Computed values

At the transition-state theory on ωB97M-V//r²SCAN+rVV10 level, the reaction O-H* + HfCl4 → O-HfCl3* + HCl at a full inhibitor layer of tris(dimethylamino)(methyl)silane (bound by SiMe(NMe2)3 + H* → SiC5H15N2* + C2H7N; 1.4 per nm²) on amorphous SiO2 with 4.1 OH/nm² (at a gas pressure of 10 Pa, in a 1.45 nm² simulation cell) (remark: not checked against measurements; one patch of a glass that a learned potential made; the slab has a lower form; with estimated vibrations) shows a log10 of the net rate per site in s⁻¹, ignoring competing reactions (150 °C) of 1.7, a log10 of the net rate per site in s⁻¹, ignoring competing reactions (250 °C) of 1.4 and a log10 of the net rate per site in s⁻¹, ignoring competing reactions (350 °C) of 1.2.
At the transition-state theory on ωB97M-V//r²SCAN+rVV10 level, the reaction N-H* + HfCl4 → N-HfCl3* + HCl at a full inhibitor layer of trichloro(propyl)silane (bound by Si(nPr)Cl3 + H* → SiC3H7Cl2* + HCl; 2.6 per nm²), less one molecule per cell, on NH2/NH-terminated amorphous Si3N4 (4.3 NH2/nm², 4.3 NH/nm²) (at a gas pressure of 10 Pa, in a 1.16 nm² simulation cell) (remark: not checked against measurements; an unconfirmed saddle; its edge-sharing tetrahedra may be unusually reactive; one patch of a glass that a learned potential made; the slab has a lower form; with estimated vibrations) shows a log10 of the net rate per site in s⁻¹, ignoring competing reactions (150 °C) of -10.8, a log10 of the net rate per site in s⁻¹, ignoring competing reactions (250 °C) of -9.1 and a log10 of the net rate per site in s⁻¹, ignoring competing reactions (350 °C) of -7.9.
According to transition-state theory on r²SCAN+rVV10, the reaction Hf(NMe2)4 → C8H23HfN4* + H* (by C-H scission; Hf(NMe2)4 = tetrakis(dimethylamido)hafnium) at a full inhibitor layer of methanethiol (bound by MeSH → CH3S* + ½ H2; 6.3 per nm²), less one molecule per cell, on clean Ru(0001) surface (at a gas pressure of 10 Pa, in a 1.57 nm² simulation cell) (remark: not checked against measurements; assumes that the H is carried off; the inhibitors move aside, over an unknown barrier; with estimated vibrations) has a log10 of the net rate per site in s⁻¹, ignoring competing reactions (150 °C) of -6.3, a log10 of the net rate per site in s⁻¹, ignoring competing reactions (250 °C) of -6.3 and a log10 of the net rate per site in s⁻¹, ignoring competing reactions (350 °C) of -6.4.
At the transition-state theory on optB88-vdW//r²SCAN+rVV10 level, the reaction Ti(NMe2)4 → C8H23N4Ti* + H* (by C-H scission; Ti(NMe2)4 = tetrakis(dimethylamido)titanium) on bare W(110) (1.13 nm² cell, gas at 10 Pa) (remark: r2SCAN+rVV10 missed its lab check on sticking probabilities) shows a log10 of the net rate per site in s⁻¹, ignoring competing reactions (150 °C) of 4.2, a log10 of the net rate per site in s⁻¹, ignoring competing reactions (250 °C) of 4.2, a log10 of the net rate per site in s⁻¹, ignoring competing reactions (350 °C) of 4.1 and a log10 of the net rate per site in s⁻¹, ignoring competing reactions (450 °C) of 4.1.
At the transition-state theory on optB88-vdW//r²SCAN+rVV10 level, the reaction O-H* + Mo(NMe2)4 → O-Mo(NMe2)3* + HNMe2 (Mo(NMe2)4 = tetrakis(dimethylamido)molybdenum) on amorphous Al2O3 with 7.2 OH/nm² (at a gas pressure of 10 Pa, in a 1.11 nm² simulation cell) (remark: r2SCAN+rVV10 missed its lab check on sticking probabilities; a lower path may exist; a lower, reacted state exists; a structure isn't fully relaxed; one patch of a glass that a learned potential made; the slab has a lower form) shows a log10 of the net rate per site in s⁻¹, ignoring competing reactions (150 °C) of 4.2, a log10 of the net rate per site in s⁻¹, ignoring competing reactions (250 °C) of 4.1, a log10 of the net rate per site in s⁻¹, ignoring competing reactions (350 °C) of 4.0 and a log10 of the net rate per site in s⁻¹, ignoring competing reactions (450 °C) of 3.4.
At the transition-state theory on ωB97M-V//r²SCAN+rVV10 level, the reaction [C4H7O2]* + HfCp(NMe2)3 → NMe2* + [C4H7O2]Hf(C5H5)(NMe2)2* (HfCp(NMe2)3 = (cyclopentadienyl)tris(dimethylamido)hafnium) at a full inhibitor layer of butanoic acid (bound by nPrCOOH + OH* → C4H7O2* + H2O; 5.0 per nm²), less one molecule per cell, on amorphous HfO2 with 6.7 OH/nm² (at a gas pressure of 10 Pa, in a 1.19 nm² simulation cell) (remark: not checked against measurements; from a constrained structure, not a true saddle; one patch of a glass that a learned potential made; the final products' energy is unknown; with estimated vibrations) shows a log10 of the net rate per site in s⁻¹, ignoring competing reactions (150 °C) of -40.1, a log10 of the net rate per site in s⁻¹, ignoring competing reactions (250 °C) of -33.4 and a log10 of the net rate per site in s⁻¹, ignoring competing reactions (350 °C) of -28.7.